Computed values

[r²SCAN+rVV10] isolated slab with 8 metal-atom layers built from bulk ferroelectric Pca21 HfO₂ in the (101) orientation, 36 Å² surface cell with 1 N on the positive face and 1 F on the negative, each in place of one O, polar along [001] (remark: not checked against measurements; the k-mesh can miss a band edge): bulk-based EA of the positively polarized surface = 1.95 eV, electron affinity E_vac − EC (bulk EC, surface with negative bound polarization charge) = 2.68 eV
[one-shot HSE06 on r²SCAN+rVV10 orbitals and geometries] isolated slab with 8 metal-atom layers built from bulk non-polar Pbcn Hf₀.₅Zr₀.₅O₂ in the (101) orientation, indexed with a = 4.9 Å, b = 5.7 Å, c = 5.2 Å, alternating Hf/Zr layers, no adsorbates (remark: not checked against measurements; it may have no barrier to the lower form; only metastable; the k-mesh can miss a band edge): electron affinity (E_vac − bulk EC), higher-E_vac face = 1.63 eV, Eea relative to the bulk conduction-band edge (face with the lower vacuum energy) = 0.71 eV
[HSE06 on r²SCAN+rVV10 geometries] freestanding ZrO₂ membrane with (001) faces and 5 cation layers, derived from the monoclinic P21/c polymorph, bare surfaces (remark: not checked against measurements; the k-mesh can miss a band edge): electron affinity (EA) based on the bulk conduction band edge, averaged over the top and bottom surfaces = 3.10 eV